Simulation summary

Be3SbP4 (P21/m) by r²SCAN+rVV10 → density ρ 3.26 g cm⁻³, cohesive energy 3.86 eV/atom
TiCo2Be (Fm-3m) by DFT (r2SCAN) → density ρ 6.82 g cm⁻³, energy above the convex hull of competing phases -43 meV/atom, cohesive energy 4.83 eV/atom, electronic density of states at the Fermi level N(E_F) 0.08 per eV per atom